Within PBE+D3, a 2D sheet of BiTeCl (uniaxial ε = -1.6% along the shortest lattice translation) (remark: doubtful) is found to have an E_vac − E_CBM of 4.06 eV.

A 2D sheet of AlBAs2 (using the AlBP2 cell parameters) was studied in PBEsol+SOC, where its E_vac − E_CBM equals 3.54 eV.

A sheet of TiSnS4 (+1.2% biaxial strain in its plane) was studied in GGA-PBE, where its E_vac − E_CBM equals 6.34 eV.

A 2D sheet of Bi2S3 was studied in PBE0@PBE, where its E_vac − E_CBM equals 4.85 eV.

A sheet of As4SSe5 was studied in GGA-PBEsol, where its E_vac − E_CBM equals 4.60 eV.

A sheet of WMoSe4 was studied in RPBE, where its E_vac − E_CBM equals 3.74 eV.

A 2D sheet of ordered SnS1.8Se0.2 (isotropic in-plane strain of +3%) was studied in GGA-PBEsol (remark: doubtful), where its E_vac − E_CBM equals 5.39 eV.

Within HSE06@PBE, a 2D sheet of InSe (isotropic in-plane strain of +1%) is found to have an E_vac − E_CBM of 3.40 eV.

Within HSE06, a 2D sheet of GeSc2Te4 (+2.4% uniaxial strain along the shortest lattice vector, other dimensions fixed) is found to have an E_vac − E_CBM of 4.22 eV.

Within r2SCAN+D3(BJ), a 2D sheet of Ga4TeSeS2 (remark: doubtful) is found to have an E_vac − E_CBM of 3.59 eV.

Within LDA+SOC, a 2D sheet of Sn3Ge5S4Se4 (isotropic in-plane strain of +1%) (remark: doubtful) is found to have an E_vac − E_CBM of 4.24 eV.

Within GGA-PBE, a 2D sheet of MoSeTe (isotropic in-plane strain of +1%) (remark: doubtful) is found to have an E_vac − E_CBM of 4.50 eV.

A 2D sheet of ordered W0.5Mo0.5Te2 (isotropic in-plane strain of +2.4%) was studied in PBE+rVV10L, where its E_vac − E_CBM equals 3.94 eV.

Within WC, a 2D sheet of BiSb3Se3Te3 is found to have an E_vac − E_CBM of 4.74 eV.

Within GGA-PBEsol, a sheet of Ti2SSe3 (remark: doubtful) is found to have an E_vac − E_CBM of 5.74 eV.

Within LDA, a 2D sheet of NbS2Cl2 (using the NbS2Br2 cell parameters) is found to have an E_vac − E_CBM of 4.41 eV.

Within SCAN, a sheet of Ga6Se5S (remark: doubtful) is found to have an E_vac − E_CBM of 3.71 eV.

A sheet of Sn3S4Se2 was studied in r2SCAN+rVV10 (remark: doubtful), where its E_vac − E_CBM equals 5.07 eV.

A 2D sheet of BiSbSe3 was studied in GGA-PBE, where its E_vac − E_CBM equals 5.06 eV.

Within HSE06, a 2D sheet of ordered PbS0.75Se0.25 (remark: doubtful) is found to have an E_vac − E_CBM of 3.06 eV.

Within r²SCAN, a 2D sheet of Hf3SSe3Te2 is found to have an E_vac − E_CBM of 4.74 eV.

Within AM05, a 2D sheet of PbZnTe2 (remark: doubtful) is found to have an E_vac − E_CBM of 4.05 eV.

Within HSE06, a 2D sheet of BiSbI6 (+2% uniaxial strain along the shortest lattice vector, other dimensions fixed) is found to have an E_vac − E_CBM of 4.00 eV.

A sheet of Mo3S4Te2 (+0.8% uniaxial strain along a shortest lattice vector) was studied in GGA-PBE (remark: doubtful), where its E_vac − E_CBM equals 3.34 eV.

Within HSE06, a sheet of MoTe2 (+2% biaxial strain in its plane) is found to have an E_vac − E_CBM of 3.72 eV.

Within optB86b-vdW, a 2D sheet of MoSSe (isotropic in-plane strain of +2%) is found to have an E_vac − E_CBM of 4.44 eV.

Within GGA-PBE, a 2D sheet of GeSe (isotropic in-plane strain of -1.5%) is found to have an E_vac − E_CBM of 3.69 eV.

Within HSE06@PBE, a 2D sheet of BiSbSeTe2 (remark: doubtful) is found to have an E_vac − E_CBM of 4.17 eV.

Within GGA-PBEsol, a 2D sheet of Bi2Te3 (isotropic in-plane strain of +0.5%) is found to have an E_vac − E_CBM of 4.53 eV.

A 2D sheet of GeSSe was studied in RPBE+D3 (remark: doubtful), where its E_vac − E_CBM equals 5.41 eV.

A 2D sheet of Bi2SeTe2 was studied in LDA (remark: doubtful), where its E_vac − E_CBM equals 5.00 eV.

Within GGA-PBE, a sheet of BiSb3Te6 is found to have an E_vac − E_CBM of 4.39 eV.